Simulation summary

formula; space group; system; method; result
tetragonal Ca2Au4GaGe3; P-4m2, #115; -; r2SCAN-L; calculated bandgap 0.00 eV
Mg2Hg6S5Se3; P3m1; +2.4% biaxial strain in the (11-20) plane; BEEF-vdW; mean atomic volume 28.7 Å^3/atom